First-principles data

Crystal	Symmetry	Theory	Remark	Result
C₁₄H₂₈N₂O₈	No. 2	r2SCAN+rVV10	-	C44 8.4 GPa; C55 10.6 GPa; C66 16.1 GPa; C14 -1.3 GPa; C15 -1.2 GPa; C16 8.6 GPa
Mg₅Ag₄Zn₂	No. 2	r²SCAN	-	C24 14.9 GPa; C25 -0.2 GPa; C26 -0.3 GPa; C34 -29.1 GPa; C35 0.6 GPa; C36 -0.3 GPa
ZnSnF₄	No. 1	r²SCAN	-	C11 47.7 GPa; C12 21.0 GPa; C13 10.8 GPa; C22 63.1 GPa; C23 6.3 GPa; C33 48.6 GPa
Co₅Pt₄	No. 139	r²SCAN	-	C11 374 GPa; C12 112 GPa; C13 187 GPa; C33 333 GPa; C44 141 GPa; C66 34.0 GPa
Sc2Ir2Zn	Immm	r²SCAN	-	C44 22.6 GPa; C55 46.5 GPa; C66 38.1 GPa
TaZn₁₂	No. 139	r²SCAN	-	C11 223 GPa; C12 54.3 GPa; C13 80.4 GPa; C33 166 GPa; C44 68.8 GPa; C66 51.8 GPa
Mg4Rh2Ag3	P-3m1	r²SCAN	-	C11 168 GPa; C12 72.2 GPa; C13 54.5 GPa; C33 172 GPa; C44 37.9 GPa; C14 -23.0 GPa
Ag5F8	C2/m	r²SCAN	-	C44 6.5 GPa; C55 10.3 GPa; C66 2.9 GPa; C15 -0.2 GPa; C25 0.7 GPa; C35 6.7 GPa
WRuIr₂	No. 63	r²SCAN	-	C44 197 GPa; C55 199 GPa; C66 225 GPa
AgBiIn₄Se₈	No. 160	r2SCAN+rVV10	-	C11 83.6 GPa; C12 48.0 GPa; C13 45.9 GPa; C33 87.5 GPa; C44 12.2 GPa; C14 8.7 GPa
NaCdSb	No. 62	r2SCAN+rVV10	-	C44 20.5 GPa; C55 18.4 GPa; C66 8.7 GPa
Rb₂BeO₂	No. 12	r²SCAN	elastically unstable	C11 42.9 GPa; C12 11.8 GPa; C13 12.0 GPa; C22 56.6 GPa; C23 27.5 GPa; C33 46.1 GPa
Ba2EuCu3O7	Pmmm	r²SCAN	-	C11 230 GPa; C12 119 GPa; C13 69.4 GPa; C22 258 GPa; C23 67.0 GPa; C33 163 GPa
MgNiCo5O12	P1	r2SCAN+U+rVV10	-	C45 -0.2 GPa; C46 4.2 GPa; C56 -0.1 GPa
NaSrP₃O₉	No. 2	r²SCAN	-	C44 22.2 GPa; C55 30.9 GPa; C66 25.9 GPa; C14 5.3 GPa; C15 0.3 GPa; C16 -22.9 GPa
UO₂(H₂AsO₄)₂·H₂O	No. 15	r2SCAN+rVV10	-	C44 13.8 GPa; C55 35.9 GPa; C66 13.3 GPa; C15 -9.3 GPa; C25 8.4 GPa; C35 -12.3 GPa